Computed values

- Cs3 Ga3 O16 V4 (No. 2): r²SCAN shifted to the HSE06 gap 589 nm refractive index along an indicatrix axis inclined at 23° to b 1.87, index of refraction at 589 nm along a principal axis tilted 31° from a 1.93, n at 589 nm along the indicatrix axis 11° from the crystallographic c axis 1.94
- lithium lanthanum polyphosphate (No. 15): r²SCAN shifted to the HSE06 gap refractive index (589 nm, nearly ⊥ bc plane) 1.58, n (E ∥ b, λ = 589 nm) 1.58, n at 589 nm along the indicatrix axis 5° from the crystallographic c axis 1.61
- F8 Hg1 Rb2 (No. 12): r²SCAN shifted to the HSE06 gap n at 589 nm along the indicatrix axis 7° from the crystallographic c axis 1.71, n (E ∥ b, λ = 589 nm) 1.72, refractive index (589 nm, nearly ⊥ bc plane) 1.85
- F3 K3 Mo2 O6 (No. 194): r²SCAN shifted to the HSE06 gap n(E ⊥ c) at 589 nm 1.88, refractive index nc at 589 nm 1.63
- Ba1 Ce1 Ni1 S3 (No. 63): r²SCAN shifted to the HSE06 gap refractive index n along [100] at λ = 589 nm 2.85, n (E ∥ b, λ = 589 nm) 3.01, refractive index nc at 589 nm 3.21
- Hg1 Ho2 O4 (No. 12): r²SCAN shifted to the HSE06 gap n (E ∥ b, λ = 589 nm) 2.05, index of refraction at 589 nm along a principal axis tilted 55° from a 2.09, n at 589 nm along the indicatrix axis 22° from the crystallographic c axis 2.21
- Tb4Si3S12 (P21/c): r²SCAN shifted to the HSE06 gap n (E ∥ b, λ = 589 nm) 2.41, index of refraction at 589 nm along a principal axis tilted 44° from a 2.42, n at 589 nm along the indicatrix axis 23° from the crystallographic c axis 2.45
- Ba2 Bi1 S5 Sb1 (No. 36): r²SCAN+rVV10 shifted to the HSE06 gap refractive index n along [100] at λ = 589 nm 3.96, n (E ∥ b, λ = 589 nm) 3.77, refractive index nc at 589 nm 3.55
- B3N3H12 (Pbcm): r²SCAN+rVV10 shifted to the HSE06 gap refractive index n along [100] at λ = 589 nm 1.59, n (E ∥ b, λ = 589 nm) 1.55, refractive index nc at 589 nm 1.56
- Ba3 O7 U2 (No. 5): r²SCAN+U shifted to the HSE06 gap refractive index (589 nm, nearly ⊥ bc plane) 2.23, n at 589 nm along the indicatrix axis 8° from the crystallographic c axis 2.31, n (E ∥ b, λ = 589 nm) 2.34
- O8 P2 Ra1 Si1 (No. 12): r²SCAN shifted to the HSE06 gap index of refraction at 589 nm along a principal axis tilted 9° from a 1.64, n (E ∥ b, λ = 589 nm) 1.65, refractive index at 589 nm nearly normal to the ab plane 1.67
- ZnSeO3·H2O (No. 14): r²SCAN+rVV10 shifted to the HSE06 gap n (E ∥ b, λ = 589 nm) 1.75, n at 589 nm along the indicatrix axis 59° from the crystallographic c axis 1.84, index of refraction at 589 nm along a principal axis tilted 20° from a 1.89